Computed values

fluorinated m-HfO2(-111) with 18.3 F/nm², reaction HfCl4* → Hf vacancy + HfCl4(g) at a top Hf atom (originally bonded to 6 F; already out on the surface, 6.3 Å from its lattice site), 1.31 nm² cell of a rebuilt version of the surface; r2SCAN+rVV10 (remark: not checked against measurements; a state may be metastable; includes a rearrangement of the surface; the surface has many rebuilt forms, and lower ones may exist; the surface is metastable, as it has a lower form); ΔE_des of the etch product 2.16 eV
pristine Co(0001), C atom (bonded to H and 2 C, and to 2 Co of the surface) of intact adsorbed benzotriazole, adsorbate coverage of 1.19 per nm²; RPBE ΔSCF on r2SCAN+rVV10 geometries (remark: not checked against measurements); core-level C 1s binding-energy shift (relative to C bonded to H and 2 C in gaseous benzotriazole, 1.38 and 1.40 Å from its heavy neighbours, after adding the adsorbate-free surface's work function) -0.80 eV
rhombohedral perovskite lanthanum aluminum oxide, Be_La; HSE06 (remark: r2SCAN misplaces the host's 4f levels; the host's gap may be too narrow; not checked against measurements); transition level (1+/1-) above E_v 0.65 eV; transition level (1+/1-) below E_c 4.82 eV
AlP (space group F-43m) doped with 7.6×10²⁰ cm⁻³ Se occupying 3.12% of the P sublattice, periodic arrangement of neutral dopant atoms, cell size and shape as in the undoped r2SCAN bulk; r²SCAN (remark: not checked against measurements); average linear lattice expansion if the cell were free to relax 0.047 %; relative change in lattice parameter per unit dopant concentration 0.62 Å3; computed E_g(strained) − E_g(unstrained) for the dopant-induced lattice strain alone 0.003 eV
water attack on B(OH)2–OSi(OH)3 with B–O bond rupture in the aqueous phase (molecular model of borosilicate glass), associative mechanism, in pure water, 4 extra water molecules treated explicitly; PBE0-D3(BJ)/SMD//B3LYP-D4 (remark: this method missed its lab check; in ωB97M-V/SMD it lies below a neighboring minimum, so is no barrier from that side); ΔG(separated reactants → TS2) at 25 °C (H transfer) 33.3 kJ mol⁻¹
Mo(100) surface carrying 15.2 adsorbed bromine atoms per nm², with no termination before adsorption, reaction HBr(g) → Br(surface) + 1/2 H2(g), 0.79 nm² supercell; RPBE//r2SCAN+rVV10 (remark: r2SCAN+rVV10 missed its lab check; a rebuilt layer, which a real surface needn't reach; its electronic state is in doubt; r2SCAN+rVV10's magnetism here may be an artefact); mean reaction energy between zero coverage and this coverage -0.82 eV
bare Ge(100) showing the p(2×2) buckled-dimer structure, reaction GaMe3 → GaMe2* + Me* (dissociative adsorption), 1.28 nm² supercell; HSE06-D3(BJ)//r2SCAN+rVV10 (remark: not checked against measurements); precursor-state adsorption energy before reaction (negative = bound) -0.65 eV; energy of reaction, from isolated reactants to product -2.18 eV; reaction energy relative to the separated reactants, product at the best site found -2.23 eV
gallium and vanadium co-doped ZrO2, monoclinic P21/c polymorph, 3.12% and 3.12% of cation sites respectively, fully relaxed, single Zr30GaVO64 SQS; HSE06 (remark: not checked against measurements); computed bandgap (counting any defect levels) 3.52 eV
NiSi2 [Fm-3m], Mn on Ni's site, rich limits set by the pure elements or spontaneous vacancies, ignoring other compounds; RPBE on r2SCAN geometries (remark: not checked against measurements); defect formation energy of dissolved Mn, Ni-rich chemical potentials, bulk Mn reference -0.21 eV; defect formation energy of dissolved Mn, Si-rich chemical potentials, bulk Mn reference -1.15 eV
hydroxylated monoclinic ZrO2(-111), with 4.5 bridging OH per nm², reaction O-Zr(OMe)3* + H2O → O-Zr(OH)(OMe)2* + MeOH (co-reactant's ligand exchange; following O-H* + Zr(OMe)4 → O-Zr(OMe)3* + MeOH; the grafted Zr is bonded to two O of the surface), 1.33 nm² cell; r2SCAN+rVV10 (remark: this method missed its lab check on barriers; a higher saddle may lie on the way; the barrier may be largely the molecule's release from another site); reaction barrier with respect to the adsorbed initial state 0.87 eV; transition-state energy relative to the separated reactants -0.28 eV; reverse barrier height measured from the adsorbed product state 0.32 eV; effective barrier with desorption included (largest climb from any state to a later one along the reaction path) 1.30 eV
monoclinic hafnium dioxide, nearest-neighbor Nb_Hf–H_i pair, q = +1, S = 1/2, approximately C1 symmetry; DD-PBE0 on HSE06 geometries; N↑ − N↓ summed over all H atoms 0.02 electrons; N↑ − N↓ summed over all Hf atoms 0.03 electrons; N↑ − N↓ summed over all Nb atoms 0.76 electrons; N↑ − N↓ summed over all O atoms 0.19 electrons
non-crystalline Ga-Zn oxide of metal composition Ga:Zn = 1:5, Zn atom (bonded to 3 O and 1 H; to 4 O without the defect; 1.72 Å from the defect) at an O vacancy holding one H (charge -1; as H on metal; the missing O was bonded to 2 Ga and 1 Zn; nearest metals Ga at 1.4 Å, Ga at 1.6 Å, Zn at 1.7 Å, Zn at 3.2 Å and Zn at 3.3 Å); HSE06 on r2SCAN geometries (remark: such values missed their lab check; a learned potential made the glass; it may ionize in a larger cell; metals trap two of the electrons, and in HSE06 such forms are almost never as stable as charge +1); nuclear quadrupole coupling constant C_Q of ⁶⁷Zn 21.9 MHz